We ran r2SCAN on r2SCAN+rVV10 geometries on an F atom (bonded to B, and to Al of the surface; one of 2 alike) of intact adsorbed BF3 on amorphous Al2O3 with 7.2 F atoms/nm² (adsorbed at a surface density of 0.90 × 10¹⁴ per cm²) (remark: one small patch, and a learned potential made the glass; the surface is metastable, as it has a lower form; a bond of the surface opens) and found that its ground-state Bader charge of F is -0.86 e, its F Bader charge (core-hole state, incl. hole charge) is -0.05 e, its Bader electrons gained by the adsorbate upon core-hole creation (overestimates the charge transfer) is 0.15 and its spread of initial-state F 1s binding-energy shifts over like sites (maximum minus minimum) is 0.26 eV.
When an F atom (in CHF; bonded to C) of reacted CF2 (split into CHF (with H from the slab, on O) and F (on Hf)) on hydroxylated (-111) surface of monoclinic HfO2 with 2.3 terminal and 2.3 bridging OH groups per nm² (adsorbed at a surface density of 0.76 × 10¹⁴ per cm²) is calculated with r2SCAN on r2SCAN+rVV10 geometries (remark: other products may be lower), the ground-state Bader charge of F is -0.65 e.